First-principles data

compound & symmetry & theory & net magnetic moment μ [μ_B/atom] \\
\hline
CuIrO$_{2}$ & R$\bar{3}$m & r2SCAN & 0.00 \\